Computed values

Within r²SCAN, Al in place of Cu at a Σ5 symmetric tilt grain boundary in FCC Cu (boundary plane (310), tilt axis [001]) (GB coverage of one Al atom per 0.20 nm², uniaxial strain along the GB normal at 0 K with no lateral strain, 40-site bicrystal supercell, shortest dimension 3.6 Å, 12 Å between GBs, zero strain at the solute-free bicrystal length, positive in tension) is found to have a σnn(ε = 0%) of -0.7 GPa, a σnn(ε = 3%) of 4.4 GPa, a σnn(ε = 6%) of 9.0 GPa, a σnn(ε = 9%) of 12.9 GPa, a σnn(ε = 12%) of 15.1 GPa and a σnn(ε = 15%) of 16.9 GPa.